Computed values

Compound, Space group, Case, Functional, Remark, Result
rhombohedral BTO, -, "point defect Rh_Ti, with the pure elements as reservoirs", r2SCAN with HSE06 band edges, not checked against measurements, defect formation energy with EF halfway between the VBM and CBM 7.63 eV; q minimizing the formation energy E_f(q) at EF = Eg/2 above the VBM -1 e
InAlP2, P-4m2, "Sc on In's site, with the pure elements as reservoirs", rev-vdW-DF2 with HSE06 band edges, not checked against measurements, defect formation energy with EF halfway between the VBM and CBM -1.25 eV; q minimizing the formation energy E_f(q) at EF = Eg/2 above the VBM 0.00 e
MgZnSe2, P-4m2, "W on Zn's site, an ordered alloy, with the pure elements as reservoirs", HSE06 hybrid DFT, a hybrid suits this metal reservoir poorly; not checked against measurements, "defect formation energy with EF halfway between the VBM and CBM 4.19 eV; q minimizing the formation energy E_f(q) at EF = Eg/2 above the VBM 1 e; formation energy (charge +2, Fermi level at VBM) 1.40 eV; formation energy (charge +1, Fermi level at VBM) 2.71 eV; formation energy (charge 0, Fermi level at VBM) 4.79 eV; formation energy (charge -1, Fermi level at VBM) 7.58 eV"